Computed values

We ran r2SCAN on MoN (space group P63/mmc) (-1.2% biaxial strain in the (10-10) plane) and found that its lattice parameter c is 11.26 Å, its mass per unit volume is 9.286 g/cm³, its mean nearest-neighbour distance is 2.140 Å, its minimum distance from Mo to its nearest neighbors is 2.123 Å, its distance from molybdenum to the furthest atom in its first coordination sphere is 2.199 Å and its εzz (z normal to the (10-10) plane) is 0.852 %. Experiment gives unstrained MoN (hexagonal) a density of 9.2 g/cm³ (298 K). We ran r2SCAN on cobalt hafnium silicide (Co2HfSi2) (space group I4/mmm) (-3% biaxial strain in the (100) plane) and found that its lattice parameter c is 9.268 Å, its mass per unit volume is 9.296 g/cm³, its mean nearest-neighbour distance is 2.307 Å, its minimum distance from Si to its nearest neighbors is 2.173 Å, its distance from silicon to the furthest atom in its first coordination sphere is 2.263 Å and its εzz (z normal to the (100) plane) is 2.431 %.